Computed values

The (0 0 1) facet of Rh5Sc6 (space group Immm) was studied in DFT-r2SCAN, where its r²SCAN adsorption energy of OH equals -2.01 eV, its r²SCAN adsorption energy of OOH equals 1.64 eV and its r2SCAN adsorption energy difference (OH minus OOH) equals -3.651 eV.

Within DFT-r2SCAN, Ir3LaGe2 (space group Imma) is found to have an enthalpy of formation of -0.73 eV/atom.

Within r²SCAN+rVV10, Cs2SnSe3 (space group C2/m) is found to have a calculated minimum direct band gap of 2.23 eV.

The (101) surface of SrMgO2 (space group Pnma) was studied in DFT-r2SCAN, where its γ_surf equals 1.01 J/m².

Within r²SCAN+rVV10, Tb10Si3Sb3 (space group P-62m) is found to have a volume per atom of 26.0 Å^3/atom.

Within DFT-r2SCAN, the (0001) facet of Ni3TeO6 (nickel orthotellurate) (space group R3) is found to have a γ_surf of 0.95 J/m².

Mn2LiN3 (space group Cmc2_1) was studied in DFT-r2SCAN, where its elastic shear modulus equals 40 GPa and its Young's modulus E equals 107 GPa.

As2Te2S (space group P2_1/c) was studied in r²SCAN+rVV10, where its ρ equals 5.14 g/cm³, its formation energy ΔE_cp relative to the most competing phases equals 14 meV atom⁻¹ and its E_coh equals 2.90 eV/atom.

Within DFT-r2SCAN, the (0 0 1) facet of CuVTi (space group P4/nmm) is found to have an E_ads(H) from r2SCAN of -0.93 eV, a r²SCAN adsorption energy of OH of -1.951 eV and a r²SCAN adsorption energy difference ΔE_H − ΔE_OH of 1.02 eV.

Within r²SCAN0, ZnLa2BaO5 (space group I4/mcm) is found to have an enthalpy of formation of -3.12 eV/atom.

Au2La6C (space group P2_1/c) was studied in DFT-r2SCAN, where its net magnetization equals 0.00 Bohr magnetons per atom.

Within r²SCAN+D4, AgC6O2N2H5S (space group P2_1/c) is found to have a calculated minimum direct band gap of 2.62 eV.

The (0 0 1) facet of IrNiLa2 (space group Amm2) was studied in RPA, on RPBE's structures, where its RPA adsorption energy of CO equals -1.75 eV.

Within DFT-r2SCAN, Cs12Pb11BeBr24Cl12 (space group P1) is found to have an enthalpy of formation of -1.58 eV/atom.

InFe7N2 (space group Fm-3m) was studied in DFT-r2SCAN, where its elastic shear modulus equals 76 GPa and its Young's modulus E equals 201 GPa.

Within DFT-r2SCAN, the (3 0 -1) facet of Zr6GaN3 (space group P2_1/m) is found to have a WF of 3.92 eV.